DFT results

## KSrPS₄ (Pnma)
r2SCAN+rVV10 results
hole effective mass along b: 0.48 mₑ
hole effective mass along the c axis: 4.2 mₑ
hole effective mass along the a axis: 12 mₑ

## FrNiPS₄ (I4/mcm)
r2SCAN+rVV10 results
effective hole mass parallel to the ab plane: 31 mₑ
hole effective mass along the c axis: 1.9 mₑ

## Na₃PO₃S (R3c)
r2SCAN meta-GGA results
effective hole mass parallel to the ab plane: 22 mₑ
hole effective mass along the c axis: 2.4 mₑ

## Pm₂P₃N₇ (C2/c)
r2SCAN meta-GGA results
hole mass m_h at 6 degrees from [101̄]: 1.4 mₑ
hole mass m_h at 6 degrees from [101]: 1.9 mₑ
hole effective mass along b: 3.1 mₑ